Simulation summary

Task: estimate the r²SCAN ΔSCF on r²SCAN+rVV10 geometries result for a surface Hf atom (bonded to 5 O and H; 0.9 Å below the adsorbate-free surface's top heavy atom) beside reacted trisilylamine (split into H8NSi3 (on Hf and O) and H (on Hf)) on bare monoclinic HfO2(001) (coverage 0.95 per nm²) (remark: its lab check passed, but had no case like this; the surface is metastable, as it has a lower form; its calibration, in a metal, may not carry over; other products may be lower; less sure for a transition metal in a compound).
Answer: Hf 4f7/2 BE (vs. E_vac of the adsorbate-free surface, one-point calibration to experiment) 21.84 eV

Task: estimate the DFT-r2SCAN result for (C, O)-codoped wurtzite Al₀.₇₅Sc₀.₂₅N (4.17% and 4.17% of anion sites, respectively) (unstressed, one Al₃₆Sc₁₂C₂N₄₄O₂ SQS, uniform polarity inversion across the flat-layer hexagonal state) (remark: not checked against measurements).
Answer: switching barrier E_b 123.2 meV per formula unit, end-point energy difference of the switching path (final minus initial) at fixed dopant arrangement 3.9 meV per formula unit and half the switched polarization along c 110.3 μC cm⁻²

Task: estimate the PBE0-D3(BJ)/SMD//B3LYP-D4 result for the aqueous oxidation of the Si-Ge bond of Si(GeH3)(OH)2-GeH3 (a cluster model of SiGe) by HO2⁻ (no further explicit waters, etchant at 1 mol/L, multistep oxidation) (remark: this method missed its lab check; with so few waters the barrier may be far off; ωB97M-V's barriers for Ge and SiGe are far above those from measured etch rates).
Answer: Gibbs free energy barrier at 25 °C (largest rise from the reactants or any preceding minimum) 39.2 kJ mol⁻¹ and log10(k_Eyring/s⁻¹) per bond at 25 °C with 1 mol/L etchant 5.9

Task: estimate the rev-vdW-DF2 result for HCHO adsorbed at Ru(0001) with 1.9 nm⁻² of pre-adsorbed chd (1.59 nm² cell, chd: 1,3-cyclohexadiene) (remark: this method missed its lab check on clean surfaces; the clean surface's cell may differ in width).
Answer: change in adsorption energy relative to the clean surface (positive = weaker binding) -0.04 eV

Task: estimate the DFT-r2SCAN result for substitutional nitrogen on the oxygen site neighboring substitutional nitrogen on the oxygen site in theta-alumina (charge +2, at a 3-fold site of O, Ci symmetry, atom: one of the defect's two N, with 1 N and 2 Al as neighbours).
Answer: on-site IFC along the stiffest principal axis (rest of the lattice fixed) 61.8 eV/Å², middle eigenvalue of the on-site force-constant matrix with all other atoms held fixed 21.4 eV/Å² and lowest eigenvalue of the single-atom Hessian (all other atoms frozen) 10.0 eV/Å²

Q: What does HISS give for a Ge dangling bond (backed by three Ge) with added NH2 near the interface of GeO2 on Ge(001) (0.8 Å into the Ge from interface 1) (remark: one site in one model; the site was built around H, so may be tight; a lower structure may be missing; not checked against measurements)?
A: The E_pass with N₂ and H₂ molecules, E_F at midgap of Ge, negative means exothermic is -1.27 eV and the defect passivation energy with NH₃ as the reactant and 1/2 H₂ as the byproduct (Fermi energy at the center of the germanium bandgap, negative if exothermic) is -0.04 eV.

Task: estimate the optB88-vdW on rev-vdW-DF2 geometries result for an ordered monolayer of the carboxylic acid C5H10O2 (R-COOH → RCOO* + ½ H2, R = butyl) on clean RuAl(110) surface (remark: this kind of calculation missed its lab check; r2SCAN+rVV10's magnetism here may be an artefact).
Answer: molecular areal density of lowest energy per molecule (candidates 3.19, 3.99 and 5.32) 3.19 molecules/nm²

Q: What does HSE06 ΔSCF on r²SCAN geometries give for an O atom (neighbours Ga at 1.87 Å (which has 4 O), Ga at 1.90 Å (4 O), Ga at 2.03 Å (3 O); 2.57 Å from the defect) at an O vacancy holding one H (charge -1; as H on metal; the missing O was bonded to 1 In and 2 Ga; nearest metals In at 1.9 Å, Ga at 2.0 Å, Ga at 2.8 Å, Ga at 3.5 Å and Ga at 3.6 Å) in amorphous In-Ga oxide (In:Ga = 1:5) (remark: not checked against measurements; a learned potential made the glass; it may ionize in a larger cell; metals trap two of the electrons, and in HSE06 such forms are almost never as stable as charge +1; without the cell's charged background, about 0.2 eV higher per unit of positive charge)?
A: The ΔBE(O 1s) relative to the O mean in the defect-free film is -0.50 eV.

Task: estimate the DFT-r2SCAN result for a Ga atom (bonded to 5 O; 2.48 Å from the defect) at interstitial H (charge +1; as a hydroxyl; nearest metals Ga at 2.5 Å, In at 2.6 Å, In at 2.9 Å, In at 3.0 Å and In at 3.1 Å) in a-In-Ga-O (cation ratio In:Ga = 3:1) (remark: not checked against measurements; a learned potential made the glass; without the cell's charged background, about 0.2 eV higher per unit of positive charge; with the core hole its sign may differ).
Answer: initial-state Ga 1s core-level binding energy shift relative to the Ga average in the defect-free film 0.60 eV and Ga 1s binding energy shift without final-state effects, relative to the same atom in the absence of the defect 0.34 eV

Q: What does DFT-r2SCAN give for a (1 0 0)-oriented surface of strontium titanate (No. 221) (cubic perovskite structure, 15.6 Å slab, relaxed in the 1×1 cell, cut between atomic planes 1.95 Å apart, with Sr and O outermost on one side and Ti and O on the other, on the side cut with Ti and O outermost, for the O atom 1.93 Å below the outermost atom) (remark: in r2SCAN the structure is unstable, or nearly so, even before it's strained; may depend on the slab's thickness)?
A: The outward displacement from the ideal bulk position is 0.00 Å, the in-plane displacement from the bulk position is 0.03 Å, the QTAIM atomic charge is -1.28 e and the minimum O-Ti distance is 1.845 Å.

Task: estimate the ωB97M-V/SMD//B3LYP-D4 result for hydrolysis of Si(NH₂)₃–NHSi(CH₃)₃ (a cluster mimicking SiCN) at the Si–N bond promoted by H₃PO₄(aq) (extra explicit waters: 3, etchant: 1 M, mechanism: associative) (remark: this method missed its lab check; the change with temperature is unreliable; probably overstates the barrier, as another protonated group would leave first; another of the molecules may react from a side branch more easily; rough, as its top isn't a saddle; ωB97M-V's Si-N barriers are far below those from measured etch rates).
Answer: free energy of activation ΔG_act (80 °C, max. rise from reactants or any prior minimum, even off-path) 38.8 kJ mol⁻¹, log10(k_Eyring/s⁻¹) per bond at 80 °C with 1 mol/L etchant 7.1, free energy of activation ΔG_act (160 °C, max. rise from reactants or any prior minimum, even off-path) 36.4 kJ mol⁻¹ and log10(k_Eyring/s⁻¹) per bond at 160 °C with 1 mol/L etchant 8.6

Task: estimate the r²SCAN+rVV10 result for an F atom (bonded to Si; 0.1 Å above the adsorbate-free surface's top heavy atom; one of 3 alike) of intact adsorbed SiF4 on NH₂/H-terminated Si(100)-(2×1) (one of each per dimer, all NH₂ on the same side of the dimer row) (at a coverage of 0.85/nm²).
Answer: internuclear distance of the fluorine-silicon bond 1.61 Å

Q: What does DFT-r2SCAN give for an O atom (bonded to 2 In and 2 Zn at 1.91 to 2.26 Å) in a-In-Zn-O (cation ratio In:Zn = 2:1) (quenched, defect-free, sample ID 5) (remark: such values missed their lab check; a learned potential made the glass)?
A: The ¹⁷O quadrupole coupling C_Q (eQV_zz/h) is -1.99 MHz and the quadrupole asymmetry parameter η is 0.68.

Task: estimate the DFT-r2SCAN result for the 48 Ga atoms in a-In-Ga-O (cation ratio In:Ga = 1:2) (quenched, defect-free, sample ID 8) (remark: not checked against measurements; a learned potential made the glass).
Answer: average initial-state Ga 1s binding energy shift of the 31 atoms coordinated by 4 O, relative to the average over all Ga atoms 0.05 eV and average initial-state Ga 1s binding energy shift of the 15 atoms coordinated by 5 O, relative to the average over all Ga atoms -0.06 eV

Task: estimate the harmonic transition-state theory on rev-vdW-DF2 result for the step SiICH₃* → CH₃* + SiI* on the (131) surface of C54-TiSi₂ (a < b < c) with Si/Ti termination (remark: this method missed its lab check on barriers).
Answer: 200 °C forward rate constant, log10(k/s⁻¹) -1.0, 300 °C forward rate constant, log10(k/s⁻¹) 1.4, 400 °C forward rate constant, log10(k/s⁻¹) 3.1 and log10 of the reverse reaction rate per site in s⁻¹ at unit coverages and 300 °C -1.1

Task: estimate the DFT-r2SCAN result for Co substituting for Al at the coincidence interface of RuAl(110) with Ta-terminated WC-type TaN(0001) (interfacial solute density of one atom per 1.51 nm², 6:10 surface cells in coincidence at 24.7°, TaN side strained by 1.6% and -0.5%) (remark: this method missed its lab check; an idealized interface, with no sites tried inside the TaN; its electronic state is unsure; the host has moments that may be an artifact; the conductor would break within itself first).
Answer: effect of solute on work of separation, per solute atom, Rice-Wang (positive = cohesion-enhancing, negative = embrittling), TaN-side fracture surface carrying the solute 1.51 eV and areal change in work of separation caused by the solute (negative if embrittling), solute on the TaN fracture surface 0.16 J m-2